TiNbCN in No. 123
functional: PET-OMat-S (machine-learned potential)
lowest Γ-point phonon frequency excluding acoustic modes (imaginary reported as negative): 231.5 1/cm

Hf2MoRu3Si3 in No. 38
functional: PET-OMAD-S (machine-learned potential)
lowest Γ-point phonon frequency excluding acoustic modes (imaginary reported as negative): 97.71 1/cm

breithauptite (NiSb) in No. 194
functional: DFT-r2SCAN
lowest Γ-point phonon frequency excluding acoustic modes (imaginary reported as negative): 131.6 1/cm

YSc2Al2N5 in R-3m
functional: DFT-PBEsol
lowest Γ-point phonon frequency excluding acoustic modes (imaginary reported as negative): 96.45 1/cm

fluorite TiO2
functional: PET-OMat-S (machine-learned potential)
lowest Γ-point phonon frequency excluding acoustic modes (imaginary reported as negative): -48.46 1/cm

MgHgSe2 in R3m, +0.8% biaxial strain in the (0001) plane
functional: DFT-PBE
lowest Γ-point phonon frequency excluding acoustic modes (imaginary reported as negative): 33.52 1/cm

C15 ZrV2 in Fd-3m, -1.2% biaxial strain in the (001) plane
functional: DFT-PBEsol
lowest Γ-point phonon frequency excluding acoustic modes (imaginary reported as negative): 108.7 1/cm

cassiterite (SnO2), (001)-plane biaxial strain: -1%
functional: rigid-ion Morse (force field)
lowest Γ-point phonon frequency excluding acoustic modes (imaginary reported as negative): 161.0 1/cm

GeBi2Te4, two-dimensional crystal
functional: DFT (LDA)
lowest Γ-point phonon frequency excluding acoustic modes (imaginary reported as negative): 32.11 1/cm

RbSn2N3O12 in R-3
functional: MACE-MPA-0 (machine-learned potential)
lowest Γ-point phonon frequency excluding acoustic modes (imaginary reported as negative): 60.40 1/cm

Be3CaO4 in No. 121
functional: r²SCAN+rVV10
lowest Γ-point phonon frequency excluding acoustic modes (imaginary reported as negative): 263.2 1/cm

CaZnO2 in P-4m2, -1.5% biaxial strain in the (001) plane
functional: DFT-PBEsol
lowest Γ-point phonon frequency excluding acoustic modes (imaginary reported as negative): 199.4 1/cm

GaTe, sheet
functional: PBE+D3
lowest Γ-point phonon frequency excluding acoustic modes (imaginary reported as negative): 43.30 1/cm

ordered ZnS0.5Te0.5 in No. 156
functional: Stillinger-Weber (force field)
lowest Γ-point phonon frequency excluding acoustic modes (imaginary reported as negative): 84.85 1/cm

InAl3O6 in Cm
functional: SevenNet-l3i5+D3(BJ) (machine-learned potential)
lowest Γ-point phonon frequency excluding acoustic modes (imaginary reported as negative): 119.2 1/cm

Ag2ZrWS6 in No. 146
functional: MACE-MPA-0 (machine-learned potential)
lowest Γ-point phonon frequency excluding acoustic modes (imaginary reported as negative): 43.81 1/cm

VMnZnAl9 in No. 187
functional: SevenNet-0 (machine-learned potential)
lowest Γ-point phonon frequency excluding acoustic modes (imaginary reported as negative): -48.79 1/cm

RuCuNb2 in No. 123
functional: DFT-PBEsol
lowest Γ-point phonon frequency excluding acoustic modes (imaginary reported as negative): 118.0 1/cm

BiSb7 in No. 160
functional: DFT (LDA)
lowest Γ-point phonon frequency excluding acoustic modes (imaginary reported as negative): 37.71 1/cm

Sb2Te3, two-dimensional crystal, both in-plane lattice constants changed by -3%
functional: MACE-MPA-0+D3(BJ) (machine-learned potential)
lowest Γ-point phonon frequency excluding acoustic modes (imaginary reported as negative): 49.18 1/cm

ordered Mg0.4Cd0.4Hg0.2Te in No. 160
functional: PET-MAD-S 1.6 (machine-learned potential)
lowest Γ-point phonon frequency excluding acoustic modes (imaginary reported as negative): 14.77 1/cm

Hg6S2Se3Te in No. 156
functional: Stillinger-Weber (force field)
lowest Γ-point phonon frequency excluding acoustic modes (imaginary reported as negative): 21.80 1/cm

ordered Mg0.8Cd0.2O in No. 139
functional: SevenNet-l3i5 (machine-learned potential)
lowest Γ-point phonon frequency excluding acoustic modes (imaginary reported as negative): 96.09 1/cm

CuS in No. 131, 5 GPa
functional: DFT (LDA)
lowest Γ-point phonon frequency excluding acoustic modes (imaginary reported as negative): 127.8 1/cm